Calculations on Rh deposition on Rh(111) by thermal ALD with sequential exposures to the amidinate Rh(Me-amd)(CO)$_{2}$ and to SiH$_{4}$ (doses: 10 Pa for 2 s then 100 Pa for 10 s, with 5 s purges, Me-amd: N,N'-dimethylacetamidinate) with a mean-field microkinetic model on rev-vdW-DF2 (worse than guessing on published processes) (remark: this model missed its lab check; the model has no sink for the precursor's carbon, so any that stays limits growth; no growth of Rh, with solid Si favoured; that may be false, as this functional puts deposition too far uphill) yield a net Rh GPC at 100 °C of 0.00 atoms/nm² and a net Rh GPC at 200 °C of 0.012 atoms/nm².